Simulation summary

Task: estimate the HSE06 result for ZnGaAsS (R3m).
Answer: calculated minimum direct band gap 1.835 eV

Q: What does HSE06 give for RbYIn2I6 (No. 146)?
A: The average volume per atom is 49 A^3/atom.